RuPt (R-3m), Pd substituting for Ru, under +1% of biaxial strain in the (0001) plane ({111} on the underlying cubic axes), 1 in 16 | DFT (PBEsol) | substitutional energy -0.25 eV